At the r2SCAN molecular dynamics level, the recoil ejection of Hf from the surface of m-HfO2(-111) surface, modified from bare by replacing O with 2 Cl (3.1 nm⁻²) (kick along the outward normal to the Hf atom, which has 5 Hf-O and 1 Hf-Cl bonds to the surface and lies 2.63 Å below the highest atom, 1.31 nm² cell at 0 K, one trajectory after a recoil of 22.56 eV, the departing fragment being the kicked atoms with any ligands that hung on them, less any that have broken away) (remark: may be off, as the trajectory didn't conserve energy well) shows a magnetic moment within the departing fragment's atomic spheres at 10.41 fs of 0.00 μB, a magnetic moment within the departing fragment's atomic spheres at 22.27 fs of 0.00 μB, a magnetic moment within the departing fragment's atomic spheres at 35.43 fs of 0.00 μB, a magnetic moment within the departing fragment's atomic spheres at 47.62 fs of 0.00 μB, a magnetic moment within the departing fragment's atomic spheres at 64.22 fs of 0.00 μB and a magnetic moment within the departing fragment's atomic spheres at 85.56 fs of 0.00 μB.
At the r2SCAN on HSE06 geometries level, Co_Sn in tetragonal rutile SnO2 (charge -1, spin 2, about D2h symmetry, nucleus: Co with 6 O at 2.01 to 2.04 Å, part of the defect and with the most spin) shows a ∫(ρ↑ − ρ↓) dV over the atom's Voronoi cell of 3.113 electrons.
At the r2SCAN-D4//ωB97X-D3(BJ) level, the reactant complex of the gas-phase reaction CoCp(CO) + Si(OOH)(OSiH3)3 → CoH(OOSi(OSiH3)3)Cp(CO) (triplet; second reactant: a molecular model of a hydroperoxide; surface modeled: silica) (remark: not checked against measurements) shows a ΔH_298 with respect to the isolated reactants of -45.5 kJ/mol.
At the PBEsol ΔSCF on r2SCAN+rVV10 geometries level, a Br atom (in BrH2Si; bonded to Si, and to Cu of the surface) of reacted SiH2Br2 (split into BrH2Si (on Cu) and Br (on Cu)) on bare Cu(111) (coverage 1.14 per nm²) (remark: not checked against measurements; other products may be lower) shows a BE(Br 3d5/2) + Φ(adsorbate-free surface) − BE(Br 3d5/2, Br bonded to Si in SiH2Br2 gas) of -2.44 eV.
According to r²SCAN, an O atom (bonded to 2 Ga and 1 Zn; 2.65 Å from the defect) at an O vacancy with one H 3.7 Å away (charge -1; as H on metal; the missing O was bonded to 1 Ga and 3 Zn; the metals nearest to the vacant site are Ga at 1.3 Å, Ga at 1.7 Å, Zn at 2.3 Å, Zn at 3.3 Å and Zn at 3.4 Å) in a-InGaZnO (In:Ga:Zn = 1:3:6) (remark: not checked against measurements; a learned potential made the glass; metals trap two of the electrons, and in HSE06 such forms are almost never as stable as charge +1; without the cell's charged background, about 0.2 eV higher per unit of positive charge; with the core hole its sign may differ) has an O 1s binding energy shift without final-state effects, relative to the O average in the defect-free film of -0.04 eV and an O 1s binding energy shift in the initial-state approximation, relative to the same atom without the defect of 0.10 eV.
At the r2SCAN+rVV10 level, the reaction Si-O + CH3OH → Si-OCH3 + H-O of one molecule with one Si-O bond in amorphous silicon oxycarbide with 9% C and no H (modelled as Si42C10O64) (lowest found in a search over such bonds) (remark: barely checked against measurements; the glass is a bond-switching model; probably about 0.2 eV too low, to judge by coupled cluster on molecules) shows a transition-state energy relative to the gas-phase molecule and pristine glass of -0.49 eV.
At the rev-vdW-DF2 level, a single Nb adatom on unpassivated W-terminated WC(0001) (remark: the same calculation in r2SCAN+rVV10 missed its lab check on metal adatoms) shows an E_ads (vs. isolated atom, negative = bound) of -6.244 eV.
According to ωB97M-V/C-PCM//B3LYP-D4, the aqueous cleavage of the W-O bond of WO2(OH)-OWO2OH (a cluster model of WO3) by HF (no further explicit waters, etchant at 1 mol/L, a path on which the metal first binds the new group) (remark: this method missed its lab check; the metal has fewer neighbors than in many solids, so may react far more easily than its film; the metal may hold too few waters; ωB97M-V's barriers on metals are below measured ones; forms with a further bridge, which can be much lower, were left out) has a largest free energy barrier at 25 °C measured from the reactants or any preceding minimum of 51.2 kJ/mol and a per-bond log10 TST rate (rate in s⁻¹) for 1 M etchant at T = 25 °C of 3.8.
According to ωB97X-D3(BJ), the gas-phase abstraction Sc(Me-amd)3 + OH → Sc(CH3NC(CH2)NCH3)(Me-amd)2 + H2O (Me-amd: N,N'-dimethylacetamidinate) has a charge on Sc in the first product from Hirshfeld population analysis of 0.52 e, a r(O–H) for the bond formed in the second product of 0.96 Å, a Mayer's bond order for the new oxygen-hydrogen bond in the second-listed product of 1.00 and a Hirshfeld atomic charge of O in the second reaction product of -0.33 e.
According to HSE06 on r2SCAN geometries, an O atom (bonded to 2 Ga and 1 Zn; 3.36 Å from the defect) at an O vacancy (charge 0; the missing O was bonded to 2 Ga and 1 Zn; nearest metals Zn at 1.3 Å, Ga at 1.6 Å, Ga at 2.8 Å, Ga at 3.2 Å and Ga at 3.5 Å) in amorphous Ga-Zn oxide (Ga:Zn = 2:1) (remark: such values missed their lab check; a learned potential made the glass; includes a lasting rearrangement of the glass) has an electric quadrupole coupling constant C_Q of the O-17 nucleus of -5.52 MHz.
At the r²SCAN level, a Zn atom (bonded to 5 O; to 4 O without the defect; 3.99 Å from the defect) at an O vacancy holding one H (charge +1; as H on metal; the missing O was bonded to 2 In and 1 Ga; nearest metals Ga at 1.8 Å, In at 2.5 Å, In at 2.5 Å, Zn at 3.2 Å and In at 3.6 Å) in a-InGaZnO (In:Ga:Zn = 5:1:6) (remark: not checked against measurements; a learned potential made the glass; without the cell's charged background, about 0.2 eV higher per unit of positive charge; with the core hole its sign may differ) shows a Zn 1s binding energy shift without final-state effects, relative to the Zn average in the defect-free film of 0.01 eV and a Zn 1s binding energy shift in the initial-state approximation, relative to the same atom without the defect of 0.03 eV.
According to binary-encounter-Bethe (BEB) theory on Hartree-Fock orbitals with an ωB97M-V threshold, gaseous ScCl2(NEt2) (name: dichloro(diethylamido)scandium) (remark: not checked against measurements) has a total electron ionization cross section at 10 eV of 0.292 Å², a total electron ionization cross section at 12 eV of 0.648 Å², a total electron ionization cross section at 15 eV of 2.87 Å², a total electron ionization cross section at 20 eV of 7.71 Å², a total electron ionization cross section at 30 eV of 14.7 Å² and a total electron ionization cross section at 50 eV of 20.5 Å².